First-principles data

At the r2SCAN+rVV10 level, the reaction BH3(g) → BH2* + H* (dissociative adsorption) at the two atoms of one dimer (bare Ge and bare Ge) on clean Ge(001)-2×1, strained by −1.5% in its plane (2.48 nm² cell) (remark: other bonds change too) shows a bond distance of the new B-Ge bond in the product state of 1.99 Å and a bond distance of the new H-Ge bond in the product state of 1.55 Å.
According to hybrid DFT (HSE06), V_O with added S near the a-HfO<sub>2</sub>/a-In<sub>2</sub>O<sub>3</sub> interface (depth in a-HfO<sub>2</sub> = 2.0 Å, relative to interface 1) (remark: one site in one model; a lower structure may be missing; not checked against measurements) has an E<sub>bind</sub> of S (isolated-atom reference, positive = stable against loss of the atom), E<sub>F</sub> at the amorphous In<sub>2</sub>O<sub>3</sub> VBM of 6.50 eV and an energy required to remove the S atom to a free atom, with the Fermi level at midgap of amorphous In<sub>2</sub>O<sub>3</sub> of 4.46 eV.